- 0.25 ML O(hcp)/Ru(0001)-(2×2), Cl atom (bonded to Al, and to Ru of the surface) of intact adsorbed AlCl3, θ = 0.99 nm⁻²: RPBE ΔSCF on r²SCAN+rVV10 geometries (remark: its lab check passed, but had no case like this) binding energy E_b of the chlorine 2p3/2 level with respect to the Fermi energy after calibration to one experimental line 198.82 eV
- (0001) face of AlN with three quarters of its outermost aluminum atoms bound to OH and the remainder to H2O, Cl atom (no bond to the surface; accepting 3 H bonds from O) of reacted HfCl4 (split into Cl3Hf (on O) and Cl (with no bond to the surface)), θ = 1.00 nm⁻²: PBEsol ΔSCF on r²SCAN+rVV10 geometries (remark: its lab check passed, but had no case like this; the slab has an unscreened polarization field; the surface is metastable, as it has a lower form; the slab's own field lowers the top's lines by roughly 0.55 eV against the substrate's; other products may be lower) Cl 2p3/2 BE (vs. E_vac of the adsorbate-free surface, one-point calibration to experiment) 202.25 eV
- SiO2/Si(001) interface, added Cl atom (bonded to 1 Si at 2.06 Å; 0.8 Å into the amorphous SiO2 from the interface) at a Si dangling bond (backed by three Si, a model of the Pb1 centre) with added Cl (charge 0; at the interface) in a stack: PBEsol ΔSCF on HSE06 geometries (remark: atoms' shifts narrowly missed their lab check; one small model of the interface) binding energy of the chlorine 2p3/2 core level with respect to the top of the silicon valence band, calibrated on one measured line 198.82 eV
- bare Pnma-NiSi(010) (shortest cell edge along b), Cl atom (bonded to W) of intact adsorbed WOCl4, θ = 0.89 nm⁻²: RPBE ΔSCF on r²SCAN+rVV10 geometries (remark: its lab check passed, but had no case like this; the thin slab distorts; the surface is metastable, as it has a lower form; at best metastable, as a reacted form is lower; a charge-transfer final state, so the main line may lie higher) binding energy E_b of the chlorine 2p3/2 level with respect to the Fermi energy after calibration to one experimental line 198.00 eV
- gaseous tetrachlorooxomolybdenum (MoOCl4), Cl atom (bonded to Mo; one of 4 alike), isolated molecular species: HSE06 ΔSCF on r²SCAN+rVV10 geometries (remark: its lab check passed, but lacked some of these elements) Cl 2p3/2 binding energy (referenced to the vacuum level, calibrated to one measured line) 205.84 eV, Cl 2p3/2 core-level shift with respect to H-bound Cl in gaseous HCl -1.55 eV
- bare Si(111), with adatoms and rest atoms (2×2), Cl atom (bonded to Si of the surface) of reacted HfCl4 (split into Cl3Hf (on Si) and Cl (on Si)), θ = 0.65 nm⁻²: r²SCAN ΔSCF on r²SCAN+rVV10 geometries (remark: its lab check passed, but had no case like this; the real surface's full reconstruction is left out; other products may be lower) Cl 2p3/2 BE (vs. E_vac of the adsorbate-free surface, one-point calibration to experiment) 203.93 eV
- bare a-InGaZnO4 surface, Cl atom (bonded to Hf, and to Zn of the surface) of intact adsorbed HfCl4, θ = 0.86 nm⁻²: r²SCAN ΔSCF on r²SCAN+rVV10 geometries (remark: its lab check passed, but had no case like this; one small patch, and a learned potential made the glass) Cl 2p3/2 BE (vs. E_vac of the adsorbate-free surface, one-point calibration to experiment) 205.00 eV
- α-cristobalite SiO2(101) surface with 4.9 single silanol groups per nm², Cl atom (in Cl4H2NSi2; bonded to Si; Cl-Si 2.03 Å; one of 3 alike) of the adsorbed product of the step O-Si(SiCl3)Cl2* + NH3 → O-Si(SiCl3)Cl(NH2)* + HCl (earlier: Si2Cl6 binds at O-H and loses Cl as HCl; SiCl3 = trichlorosilyl), θ = 0.61 nm⁻²: PBEsol ΔSCF on r²SCAN+rVV10 geometries (remark: its lab check passed, but had no case like this; the product may have lower forms) Cl 2p3/2 BE (vs. E_vac of the adsorbate-free surface, one-point calibration to experiment) 206.07 eV
- adsorbate-free Cu (111) facet, Cl atom (bonded to 3 Cu of the surface) of reacted MoOCl4 (split into Cl3MoO (on Cu) and Cl (on Cu)), θ = 1.14 nm⁻²: PBEsol ΔSCF on r²SCAN+rVV10 geometries (remark: its lab check passed, but had no case like this; other products may be lower) binding energy E_b of the chlorine 2p3/2 level with respect to the Fermi energy after calibration to one experimental line 198.30 eV
- adsorbate-free Rh (111) facet, Cl atom (in Cl2Si; bonded to Si, and to Rh of the surface; one of 2 alike) of reacted Si2Cl6 (split into 2 × Cl2Si (on Rh) and 2 × Cl (on Rh)), θ = 1.01 nm⁻²: r²SCAN ΔSCF on r²SCAN+rVV10 geometries (remark: its lab check passed, but had no case like this; other products may be lower) binding energy E_b of the chlorine 2p3/2 level with respect to the Fermi energy after calibration to one experimental line 198.80 eV
- Ir(111), with a quarter layer of O in fcc hollows (2×2), Cl atom (bonded to Ir of the surface; one of 3 alike) of reacted GeCl4 (split into ClGe (on Ir) and 3 × Cl (on Ir)), coverage 0.98 per nm²: PBEsol ΔSCF on r²SCAN+rVV10 geometries (remark: its lab check passed, but had no case like this; other products may be lower) binding energy E_b of the chlorine 2p3/2 level with respect to the Fermi energy after calibration to one experimental line 197.09 eV
- bare TiSi2 (001) substrate (C54 phase), Cl atom (in Cl3Ti; bonded to Ti, and to Ti of the surface; one of 3 alike) of reacted TiCl4 (split into Cl3Ti (on Si and Ti) and Cl (on Ti)), θ = 0.64 nm⁻²: PBEsol ΔSCF on r²SCAN+rVV10 geometries (remark: its lab check passed, but had no case like this; the thin slab distorts; the surface is metastable, as it has a lower form; other products may be lower) binding energy E_b of the chlorine 2p3/2 level with respect to the Fermi energy after calibration to one experimental line 199.30 eV
- OH-terminated amorphous Al2O3 (7.2 OH nm⁻²), Cl atom (bonded to Al; accepting an H bond from O; one of 2 alike) of intact adsorbed AlMeCl2, θ = 0.90 nm⁻²: PBEsol ΔSCF on r²SCAN+rVV10 geometries (remark: its lab check passed, but had no case like this; one small patch, and a learned potential made the glass; the surface is metastable, as it has a lower form) Cl 2p3/2 BE (vs. E_vac of the adsorbate-free surface, one-point calibration to experiment) 204.36 eV
- OH-terminated amorphous HfO2 (6.7 OH nm⁻²), Cl atom (bonded to Zr) of intact adsorbed ZrCl4, θ = 0.84 nm⁻²: PBEsol ΔSCF on r²SCAN+rVV10 geometries (remark: its lab check passed, but had no case like this; one small patch, and a learned potential made the glass; a bond of the surface opens) Cl 2p3/2 BE (vs. E_vac of the adsorbate-free surface, one-point calibration to experiment) 202.98 eV
- clean (101) face of TiO2 in the anatase structure, Cl atom (in Cl2Hf; bonded to Hf) of the adsorbed product of the step HfCl3* → HfCl2* + Cl* (earlier: HfCl4 dissociates at its bond to Cl), θ = 0.86 nm⁻²: PBEsol ΔSCF on r²SCAN+rVV10 geometries (remark: its lab check passed, but had no case like this; the product may have lower forms) Cl 2p3/2 BE (vs. E_vac of the adsorbate-free surface, one-point calibration to experiment) 203.96 eV
- Ge(100)-p(2×2) (clean, buckled dimers), Cl atom (bonded to Ge of the surface) of reacted SiH2Cl2 (split into ClH2Si (on Ge) and Cl (on Ge)), θ = 0.78 nm⁻²: HSE06 ΔSCF on r²SCAN+rVV10 geometries (remark: its lab check passed, but had no case like this; other products may be lower) Cl 2p3/2 BE (vs. E_vac of the adsorbate-free surface, one-point calibration to experiment) 203.07 eV